First-principles data

Calculations on HfTiO4 (space group P21) with r²SCAN yield a computed band gap of 2.90 eV. Measurements on HfTiO4 (orthorhombic, Pbcn) find an optical gap of 3.42 eV (film, as deposited, indirect allowed transition, XPS Hf:Ti 0.48:0.52, optical absorption).